Simulation summary

Formula  Symmetry  System  Functional  Result
HfPd2In  P4/mmm  -  BEEF-vdW  DOS within ~0.2 eV of EF 0.513 states/eV per atom; mean Fermi velocity ⟨vF⟩ 4.242 10⁵ m/s
Mo2VSe5Te  Cm  ultrathin sheet, 2-layer slab  r²SCAN  DOS within ~0.2 eV of EF 0.120 states/eV per atom; spin polarization near EF -24.62 %; largest on-site spin moment 0.911 μB
Ir5Al6  Immm  (001) face, 6.3 Å thick layer  PBEsol  DOS within ~0.2 eV of EF 0.372 states/eV per atom
NiPo  P63/mmc  (10-10) surface, 10.8 Å film  LDA  DOS within ~0.2 eV of EF 0.603 states/eV per atom
V3Ni2  I4/mmm  -  PBEsol  DOS within ~0.2 eV of EF 0.933 states/eV per atom
Cr3B2  P4/mbm  (101) surface, 7.6 Å film  HISS  DOS within ~0.2 eV of EF 0.269 states/eV per atom
LaZnSi  P63/mmc  (11-20) face, 4.2 Å thick layer  r2SCAN+rVV10  DOS within ~0.2 eV of EF 0.987 states/eV per atom
Fe5Ge  P-3m1  -  PBEsol  DOS within ~0.2 eV of EF 0.813 states/eV per atom; spin polarization near EF -21.56 %; Voigt–Reuss–Hill shear modulus 77.29 GPa; Young's modulus (Voigt–Reuss–Hill average) 205.8 GPa; elastic tensor component C11 364.9 GPa; elastic tensor component C12 143.7 GPa
Sb3Se4  R-3m  sheet, 2 layers  optB86b-vdW  DOS within ~0.2 eV of EF 0.383 states/eV per atom
La3CSb  P63/mmc  -  HISS  DOS within ~0.2 eV of EF 0.785 states/eV per atom
LuCoH3  Cmcm  (100) face, 5.3 Å thick layer  r²SCAN  DOS within ~0.2 eV of EF 0.189 states/eV per atom; largest on-site spin moment 1.332 μB
Pd5Zn  P-62m  -  PBEsol  DOS within ~0.2 eV of EF 1.410 states/eV per atom; Voigt–Reuss–Hill shear modulus 51.95 GPa; Young's modulus (Voigt–Reuss–Hill average) 142.8 GPa; elastic tensor component C11 268.3 GPa; elastic tensor component C12 162.0 GPa; elastic tensor component C13 141.5 GPa